First-principles data

With r²SCAN+rVV10, we obtain for Pd5Te3 (Ama2) a net magnetic moment of 0.00 μB per atom.
With OFR2, we obtain for Fe4Co9Al3 (Pm-3m) a net magnetic moment of 1.47 μB per atom.
With DFT-r2SCAN, we obtain for Li2Ba2B15 (P4/mmm) a formation energy of -0.42 eV per atom.
Calculations on Sc2AlN3 (P-3m1) with DFT-r2SCAN yield a volume of 10.3 Å³ per atom.
Calculations on Sr2Gd2O5 (C2/m) with DFT-r2SCAN yield a largest atomic moment of 6.84 μB, a magnetisation of 0.00 T and a lead of parallel spins over the best other order of -4 meV per magnetic atom.
With r²SCAN+rVV10, we obtain for TlPb2O2I (P21/m) a formation energy of -1.08 eV per atom.
With r²SCAN+U, we obtain for FePdF4 (P-3) a density of 5.31 g/cm³, an energy above competing phases of 47 meV/atom and a states at Fermi level of 0.09 per eV per atom.
Calculations on Bi2SnTe5 (P-3m1) with r²SCAN+rVV10 yield a net magnetic moment of 0.00 μB per atom.
Calculations on W3Sn2 (Pmmn) with DFT-r2SCAN yield a volume of 20.7 Å³ per atom.
Calculations on Ti2SnO5 (P21) with r²SCAN+rVV10 yield a formation energy of -2.85 eV per atom.
With DFT-r2SCAN, we obtain for Li5CoO4 (P2/c) a net magnetic moment of 0.00 μB per atom.
Calculations on Hf12CrAl5C6 (P-62m) with a learned potential, on a structure that the potential relaxed and DFT didn't yield a volume by a learned potential, on a structure that it relaxed and DFT didn't of 16.54 Å³ per atom, a formation energy by a learned potential, on a structure that it relaxed and DFT didn't of -0.700 eV per atom and an energy above rivals by a learned potential, on a structure that it relaxed and DFT didn't of 77 meV per atom.
Calculations on LiCo2MoN4 (I-42m) with DFT-r2SCAN yield a computed band gap of 0.00 eV.
With DFT-r2SCAN, we obtain for Mn4Co (R-3m) a density of 6.96 g/cm³, an energy above competing phases of 62 meV/atom, a cohesive energy of 3.60 eV/atom and a states at Fermi level of 0.78 per eV per atom.
With DFT-r2SCAN, we obtain for Zr4Ta2Mn7 (R-3m) a formation energy of -0.10 eV per atom.
With r²SCAN+rVV10, we obtain for VSCl (C2/m) a net magnetic moment of 0.67 μB per atom.